Computed values

## NiPtF₂ in R-3m, no. 166
mBEEF results
density of states within about 0.2 eV of the Fermi level: 0.510 states/eV per atom
mean Fermi velocity: 3.485 10⁵ m/s
spin polarisation near the Fermi level: 0.72 %
largest spin moment on one atom: 1.705 μB